At the PBEsol ΔSCF on r²SCAN+rVV10 geometries level, an F atom (in F3S; bonded to S; F-S 1.67 Å) of reacted SF6 (split into F3S (on N), F (on N) and 2 × F (on Ga)) on clean GaN(10-10) (coverage = 1.01/nm2) (remark: its lab check passed, but had no case like this; other products may be lower) shows an EB(F 1s) (adsorbate-free surface E_vac = 0, calibrated to one experimental line) of 689.82 eV.